Computed values

DFT (PBEsol) run on Ni₃Hg₂S₂ (R-3m) finished: temperature coefficient of the phonon-limited resistivity at 300 K = 0.37 % per K
DFT (PBEsol) run on TiCuSn (P6₃mc) finished: temperature coefficient of the phonon-limited resistivity at 300 K = 0.37 % per K